[r2SCAN+rVV10] amorphous silicon oxyfluoride (SiOF) whose F atomic fraction is 7% (represented by Si36F8O68), reaction Si-F + H2 → Si-H + HF of one molecule with one Si-F bond, at one 1.59 Å bond picked for a low transition state, with the attacked Si bonded to F at 1.59, O at 1.61, O at 1.61 and O at 1.61 Å, and the leaving F to 1 Si, with the molecule beside it, before it reacts (remark: the glass is a bond-switching model): distance from the attacked Si to the leaving F = 1.59 Å, distance from the attacked Si to the molecule's attacking H = 4.75 Å, distance from the molecule's attacking H to the transferred H = 0.75 Å, distance from the leaving F to the transferred H = 3.54 Å